Computed values

## FeSi-type SbZr(001) slab, 8.4 Å film
DFT (r2SCAN) results
density of states within about 0.4 eV of the Fermi energy: 0.538 states/eV per atom

## FeMo₃ in Fm3̄m
DFT-PBE results
density of states within about 0.4 eV of the Fermi energy: 0.910 states/eV per atom
degree of spin polarisation around E_F: 24.38 %
largest normal-mode wavenumber at the simulation cell's Brillouin-zone center: 206.9 cm^-1
max. atomic spin moment m_s: 2.213 μB
ΔE_mix vs. Im3̄m Mo and Im3̄m Fe: 143.4 meV atom⁻¹

## Al₂Ru₃Sc in P3̄m1
DFT-PBE results
density of states within about 0.4 eV of the Fermi energy: 0.850 states/eV per atom
shear modulus (VRH average): 77.45 GPa
aggregate Young's modulus Y (VRH): 203.1 GPa
largest normal-mode wavenumber at the simulation cell's Brillouin-zone center: 305.1 cm^-1
Drude plasma energy ħω_p averaged over directions: 4.440 eV
intraband plasma frequency ω_p (E ∥ ab): 4.715 eV

## Se₄TaTe₄W₃ in P3m1, point defect Br(Te) (site 2 of 4), 1 in 12
optB88-vdW results
density of states within about 0.4 eV of the Fermi energy: 0.389 states/eV per atom

## rutile MoO₂ in P4₂/mnm, point defect Hᵢ[0], 24-atom cell
revPBE results
remark: doubtful
density of states within about 0.4 eV of the Fermi energy: 0.378 states/eV per atom
degree of spin polarisation around E_F: 44.60 %
M_tot per cell: 16.46 μB
max. atomic spin moment m_s: 1.905 μB

## AgZr₃ in P4/mmm, point defect Sc(Zr) (site 1 of 2), under -1% of biaxial strain in the (001) plane, 8.33% Sc
DFT-PBEsol results
density of states within about 0.4 eV of the Fermi energy: 1.250 states/eV per atom

## Al₄CuTi in Cmmm
SCAN results
density of states within about 0.4 eV of the Fermi energy: 0.420 states/eV per atom

## AgAl₆Co₃Ru₂ in P3̄m1, point defect Cd(Al) (next to 3 Ag, 6 Al, 4 Co and 1 Ru), 16.7% Cd
WC results
density of states within about 0.4 eV of the Fermi energy: 0.626 states/eV per atom
degree of spin polarisation around E_F: -13.20 %
M_tot per cell: 0.764 μB
max. atomic spin moment m_s: 0.619 μB

## ordered TiSi₀.₅Ge₀.₅ in Pmmm, point defect Ga(Si), 25% Ga
DFT-PBE results
density of states within about 0.4 eV of the Fermi energy: 0.612 states/eV per atom

## CHf₂N in P3̄m1, point defect Ti(Hf), 1 in 18
DFT (r2SCAN) results
density of states within about 0.4 eV of the Fermi energy: 0.276 states/eV per atom

## Zr3CN2 in I4/mmm
DFT-PBE results
density of states within about 0.4 eV of the Fermi energy: 0.257 states/eV per atom

## CdGe₂SnTe₂ in R3m, point defect V(Te)[0] (next to 3 Sn), 24-atom cell
PBE+D3(BJ) results
density of states within about 0.4 eV of the Fermi energy: 0.460 states/eV per atom

## Au₅CuSn₆ in C2/m, point defect Ga(Au) (site 1 of 3), 1 in 15
PBE+D3 results
density of states within about 0.4 eV of the Fermi energy: 0.369 states/eV per atom

## C15 MgZn₂ in Fd3̄m
revPBE results
density of states within about 0.4 eV of the Fermi energy: 0.307 states/eV per atom

## HfZrAs4 in Pmn21
DFT-PBEsol results
density of states within about 0.4 eV of the Fermi energy: 0.171 states/eV per atom

## NbWO4 in P-6m2, Bi substituting for W, under +1.5% of biaxial strain in the (0001) plane, 1 in 4
DFT (r2SCAN) results
remark: doubtful
density of states within about 0.4 eV of the Fermi energy: 0.462 states/eV per atom

## A15 AuNb₃
DFT-PBEsol results
density of states within about 0.4 eV of the Fermi energy: 1.155 states/eV per atom

## B2 RhY
DFT (r2SCAN) results
remark: doubtful: the k-mesh, or the interpolation on it, may be too coarse
density of states within about 0.4 eV of the Fermi energy: 0.480 states/eV per atom

## NbSn₂Ta₃Zr₂ in Pm
DFT-PBE results
density of states within about 0.4 eV of the Fermi energy: 1.139 states/eV per atom
energy relative to the composition-weighted average of Ta₃Nb₃Sn₂ and Ta₃Zr₃Sn₂ in their Pmm2 forms: 10.93 meV atom⁻¹

## NbSe₄W in P6̄m2
DFT (r2SCAN) results
density of states within about 0.4 eV of the Fermi energy: 0.376 states/eV per atom

## BrNTi₂ in P6̄m2, point defect F(N), under -1% of biaxial strain in the (0001) plane (on the ordered crystal's own axes), 1 in 9
DFT-PBE results
density of states within about 0.4 eV of the Fermi energy: 0.603 states/eV per atom

## ordered Pb₂Si₀.₅Ge₀.₅ in P4/mmm
DFT-PBE results
density of states within about 0.4 eV of the Fermi energy: 0.386 states/eV per atom

## Bi₅P₃Pt₄ in R3
DFT (r2SCAN) results
density of states within about 0.4 eV of the Fermi energy: 0.252 states/eV per atom
energy relative to the composition-weighted average of PtP₂ and PtBi₂ in their Pa3̄ forms: 160.6 meV atom⁻¹

## La2Ir2I in P63/mmc, neutral Ir-on-I antisite, 30-atom cell
DFT-PBE results
remark: doubtful: the average over energy may be far from the value at the Fermi level itself, and can even change the other way
density of states within about 0.4 eV of the Fermi energy: 0.601 states/eV per atom

## SiGe5C2 in P-42m, In substituting for Ge (next to 4 Ge), 1 in 20
DFT (LDA) results
density of states within about 0.4 eV of the Fermi energy: 0.192 states/eV per atom

## W3MoGeSi7 in Amm2, neutral Mo-on-W antisite (next to 10 Si), 24-atom cell
SCAN results
density of states within about 0.4 eV of the Fermi energy: 0.112 states/eV per atom

## N₃NbTaV in Amm2, point defect C(N) (next to 2 Ta and 4 V), 6.67% C
DFT-PBEsol results
remark: doubtful
density of states within about 0.4 eV of the Fermi energy: 0.220 states/eV per atom

## C₃Hf₄N in Pm3̄m, point defect V(Hf)[0] (next to 4 C and 2 N), 32-atom cell
PW91 results
density of states within about 0.4 eV of the Fermi energy: 0.182 states/eV per atom

## Ru3Ni in P-6m2, neutral Ru-on-Ni antisite, under +1% of biaxial strain in the (0001) plane, 36-atom cell
DFT-PBE results
density of states within about 0.4 eV of the Fermi energy: 1.071 states/eV per atom

## Al₂NiRh in P4/mmm, point defect Ni(Rh)[0], 32-atom cell
DFT-PBEsol results
density of states within about 0.4 eV of the Fermi energy: 0.435 states/eV per atom

## ordered PtS₀.₅Se₁.₅ in P2/m
DFT-PBEsol results
density of states within about 0.4 eV of the Fermi energy: 0.232 states/eV per atom

## TaNbAl6 in C2/m, neutral Ta-on-Al antisite (next to 8 Al, 1 Nb and 3 Ta), 24-atom cell
DFT-PBE results
density of states within about 0.4 eV of the Fermi energy: 0.314 states/eV per atom